Simulation summary

Crystal & Symmetry & System & Theory & Result \\
\hline
In6P5As & Pmm2 & V_P^{0} (site 1 of 3), 24-atom supercell & SOGGA & theoretical E_gap (HOMO-LUMO) 0.000 eV \\
SrMgLaIn (110) & P4mm & t_film = 5.6 Å & MVS & vacuum work function 2.82 eV \\